Computed values

With DFT-PBEsol, we obtain for a 2D form of AgP₂BiSe₆ a hole conductivity effective mass (directional harmonic mean) of 0.880 m₀.